We ran PBEsol ΔSCF on r²SCAN geometries on an O atom (bonded to 3 Hf at 2.03 to 2.29 Å; 3.3 Å from the defect's centre; 4.4 Å into the amorphous HfO2 from the electrode's outer plane) at interstitial O (1.8 Å into the amorphous HfO2 from the electrode's outer plane) in a stack of amorphous HfO2 between Ti3AlC(001) electrodes (remark: atoms' shifts narrowly missed their lab check; one small model of the interface; the stack's own moments are left out; the shift's zero is unsure by a few tenths of an eV) and found that its ΔBE(O 1s) vs. the defect-free a-HfO2 average at 3–5.5 Å from the metal is 0.19 eV, its initial-state contribution to the O 1s core-level shift relative to the average line 3 to 5.5 Å from the metal in defect-free amorphous HfO2 is 0.24 eV and its final-state relaxation contribution to the O 1s BE shift relative to the average for atoms 3 to 5.5 Å from the metal in pristine amorphous HfO2 is -0.05 eV.
We ran r²SCAN ΔSCF on an O atom (neighbours Ga at 1.75 Å (which has 3 O), In at 2.15 Å (5 O), In at 2.26 Å (7 O); 2.79 Å from the defect) at an O vacancy (charge +2; the missing O was bonded to 2 Ga; nearest metals Ga at 2.2 Å, Ga at 2.7 Å, Ga at 2.9 Å, In at 3.4 Å and In at 3.5 Å) in amorphous In-Ga oxide (In:Ga = 1:2) (remark: not checked against measurements; a learned potential made the glass; without the cell's charged background, about 0.2 eV higher per unit of positive charge) and found that its oxygen 1s core-level binding energy minus its mean value in the film without defects is 0.24 eV.
We ran r²SCAN ΔSCF on an O atom (of a hydroxyl; neighbours Zn at 2.01 Å (which has 4 O), Ga at 2.01 Å (5 O); H at 0.966 Å; 0.97 Å from the defect) at interstitial H (charge +1; as a hydroxyl; nearest metals Ga at 2.4 Å, Ga at 2.4 Å, Zn at 2.4 Å, Ga at 2.8 Å and Zn at 3.1 Å) in a-InGaZnO (In:Ga:Zn = 1:4:1) (remark: a learned potential made the glass; without the cell's charged background, about 0.2 eV higher per unit of positive charge) and found that its oxygen 1s core-level binding energy minus its mean value in the film without defects is 1.58 eV.
When an O atom (neighbours Zn at 1.91 Å (which has 4 O), In at 2.09 Å (5 O), In at 2.11 Å (5 O); 2.46 Å from the defect) at an O vacancy (charge 0; the missing O was bonded to 2 In and 1 Ga; nearest metals Ga at 1.5 Å, In at 1.7 Å, In at 2.5 Å, Ga at 2.8 Å and Zn at 3.1 Å) in a-InGaZnO (In:Ga:Zn = 2:3:1) is calculated with r²SCAN ΔSCF (remark: not checked against measurements; a learned potential made the glass), the oxygen 1s core-level binding energy minus its mean value in the film without defects is -0.07 eV.